First-principles data

According to RPBE, the (101) surface of TiCoSi in Pnma has a RPBE E_ads(N2, molecular) of -0.71 eV. At the r²SCAN level, Zn14InGa3O20 in No. 6 shows an incompressibility of 162 GPa. At the r²SCAN level, Zr3Ni2Si3 in No. 189 shows a volume per atom of 16.3 Å³ per atom. At the r²SCAN level, the L11 NiCu (01-12) surface shows a r²SCAN ΔE_ads(H) of -0.66 eV, a r²SCAN ΔE_ads(N) of -0.07 eV and a difference in adsorption energies (H minus N) at the r²SCAN level of -0.59 eV. At the r2SCAN+rVV10 level, Ga8Ge in No. 69 shows a total magnetic moment per atom of 0.00 μB/atom. According to r²SCAN, the Hf2C (110) surface in No. 136 has a specific surface energy of 2.43 J/m². According to r²SCAN, the Mn2Ni3Ga (100) surface in No. 12 has a specific surface energy of 1.59 J/m². According to r²SCAN, Ba2Sc2(B2O5)(BO3)2 in No. 2 has a calculated density of 4.11 g/cm3, a decomposition energy ΔEd (compound minus competing phases) of 7 meV per atom and a cohesive energy per atom of 6.74 eV atom⁻¹. According to r²SCAN, InSnNb2S4 in No. 156 has a volume per atom of 21.4 Å³ per atom. According to r²SCAN, the Sc4Hf2N5 (10-1) surface in No. 12 has a specific surface energy of 1.56 J/m². According to r²SCAN, the BaTa2O6 (110) surface in No. 225 has a specific surface energy of 3.33 J/m². At the r²SCAN level, a He interstitial defect (He(i)) in YNi6Ga4 in No. 187 shows a change in total magnetic moment of the cell on adding one He atom of 0.00 μ_B. At the r²SCAN level, interstitial He in Ba4Sc2Zr2O11 in P4/mmm shows a binding energy for single-He insertion of -0.40 eV, a V(host + one He atom) − V(host) of 2.4 Å^3 and a change in total magnetic moment of the cell on adding one He atom of 0.00 μ_B. According to HSE, BiCu3Mg2O6 in No. 12 has a volume per atom of 12.5 Å³ per atom. At the r2SCAN+rVV10 level, Cd3Te2Br2 in No. 115 shows a volume per atom of 33.3 Å³ per atom. According to HSE, Zr8W16O63Te in No. 146 has a calculated Eg (with SOC) of 2.50 eV.